DFT (r2SCAN) predicts that bulk GaSb (F-43m) in which 3.12% of the antimony sites are occupied by selenium (impurity density 5.5×10²⁰ cm⁻³) (periodic dopants (q = 0), undoped r2SCAN+rVV10 cell) (remark: rough, as the carriers share unlike valleys) has an average relative change in lattice parameter for an unconstrained cell of -0.002 % and a dopant lattice expansion coefficient β = (Δa/a)/N of -0.04 Å^3. DFT (r2SCAN) predicts that bulk ZnTe (F-43m) in which 3.12% of the zinc sites are occupied by indium (impurity density 5.6×10²⁰ cm⁻³) (periodic dopants (q = 0), undoped r2SCAN+rVV10 cell) (remark: not checked against measurements) has an average relative change in lattice parameter for an unconstrained cell of 0.416 %, a dopant lattice expansion coefficient β = (Δa/a)/N of 7.48 Å^3 and a calculated bandgap shift caused solely by the dopants' lattice strain of -0.064 eV. DFT (r2SCAN) gives InAlP2 (P-4m2) with Mg on 6.25% of the Al sites (6.8×10²⁰ cm⁻³) (ordered alloy, periodic array of neutral dopants, at the undoped r2SCAN lattice) (remark: not checked against measurements) an average relative change in lattice parameter for an unconstrained cell of 0.183 %, a relative change in lattice parameter c on relaxing the cell of 0.239 %, a fractional change in lattice spacing normal to c if the supercell were relaxed of 0.155 %, a dopant lattice expansion coefficient β = (Δa/a)/N of 2.69 Å^3 and a calculated bandgap shift caused solely by the dopants' lattice strain of 0.007 eV. DFT (r2SCAN) gives I-substituted β-Ga2O3 (C2/m, I on O sites, I/(I+O) = 5.56 at.%, 3.2×10²¹ cm⁻³) (periodic array of neutral dopants, site beside 3 Ga (1 of them tetrahedral), at the undoped r2SCAN lattice) (remark: not checked against measurements) an average relative change in lattice parameter for an unconstrained cell of 2.740 %, an a-axis strain for a fully relaxed cell of 2.924 %, a linear strain along b after variable-cell relaxation of 2.193 %, a strain along c* (normal to a and b) with the cell relaxed of 3.102 %, a dopant lattice expansion coefficient β = (Δa/a)/N of 8.64 Å^3 and a calculated bandgap shift caused solely by the dopants' lattice strain of -0.665 eV. DFT (r2SCAN) gives InGaZnO4:Zr (R3m) at a doping concentration of 4.9×10²⁰ cm⁻³ (4% of Zn replaced) (Ga and Zn each in their own layers, periodic dopant array in the neutral charge state, lattice constrained to that of the undoped crystal (r2SCAN)) (remark: not checked against measurements) an average relative change in lattice parameter for an unconstrained cell of 0.263 %, a relative change in lattice parameter c on relaxing the cell of 0.407 %, a fractional change in lattice spacing normal to c if the supercell were relaxed of 0.192 %, a dopant lattice expansion coefficient β = (Δa/a)/N of 5.37 Å^3 and a calculated bandgap shift caused solely by the dopants' lattice strain of -0.034 eV. DFT (r2SCAN) predicts that GaAlAs2 (P-4m2) with O on 1.56% of the As sites (3.4×10²⁰ cm⁻³) (ordered alloy, periodic array of neutral dopants, at the undoped r2SCAN lattice, site symmetry mm2) (remark: not checked against measurements; another form is close in energy, and other methods may prefer it) has an average relative change in lattice parameter for an unconstrained cell of -0.113 %, a relative change in lattice parameter c on relaxing the cell of 0.168 %, a fractional change in lattice spacing normal to c if the supercell were relaxed of -0.253 %, a dopant lattice expansion coefficient β = (Δa/a)/N of -3.31 Å^3 and a calculated bandgap shift caused solely by the dopants' lattice strain of 0.003 eV. DFT (r2SCAN) predicts that Ca-doped GaAs (F-43m, 6.25% of Ga sites substituted, 1.4×10²¹ cm⁻³) (periodic dopants in charge state q = 0, undoped lattice parameters from r2SCAN) has an average relative change in lattice parameter for an unconstrained cell of 1.011 % and a dopant lattice expansion coefficient β = (Δa/a)/N of 7.36 Å^3. r2SCAN+rVV10 predicts that S-site-doped 2H-MoS2 (P63/mmc) with an atomic ratio Te/(S + Te) of 1% (3.7×10²⁰ cm⁻³) (layered bulk, ordered array of neutral dopants, undoped r2SCAN+rVV10 cell) (remark: not checked against measurements) has an average relative change in lattice parameter for an unconstrained cell of 0.188 %, a relative change in lattice parameter c on relaxing the cell of 0.378 %, a fractional change in lattice spacing normal to c if the supercell were relaxed of 0.093 %, a dopant lattice expansion coefficient β = (Δa/a)/N of 5.10 Å^3 and a calculated bandgap shift caused solely by the dopants' lattice strain of 0.019 eV. DFT (r2SCAN) predicts that bulk InP (F-43m) in which 3.12% of the indium sites are occupied by gallium (impurity density 6.1×10²⁰ cm⁻³) (periodic dopants (q = 0), undoped r2SCAN+rVV10 cell) (remark: not checked against measurements) has an average relative change in lattice parameter for an unconstrained cell of -0.240 %, a dopant lattice expansion coefficient β = (Δa/a)/N of -3.91 Å^3 and a calculated bandgap shift caused solely by the dopants' lattice strain of 0.042 eV. DFT (r2SCAN) gives Ge:S (Fd-3m, 3.12 at.% substitutional, N_S = 1.4×10²¹ cm⁻³) (periodic dopants in charge state q = 0, undoped lattice parameters from r2SCAN) an average relative change in lattice parameter for an unconstrained cell of 0.289 % and a dopant lattice expansion coefficient β = (Δa/a)/N of 2.11 Å^3. DFT (r2SCAN) gives GaN (P63mc) with Mn on 2.78% of the Ga sites (1.2×10²¹ cm⁻³) (periodic array of neutral dopants, at the undoped r2SCAN lattice, site symmetry 3m) (remark: not checked against measurements) an average relative change in lattice parameter for an unconstrained cell of 0.058 %, a relative change in lattice parameter c on relaxing the cell of 0.165 %, a fractional change in lattice spacing normal to c if the supercell were relaxed of 0.005 %, a dopant lattice expansion coefficient β = (Δa/a)/N of 0.47 Å^3 and a calculated bandgap shift caused solely by the dopants' lattice strain of -0.017 eV.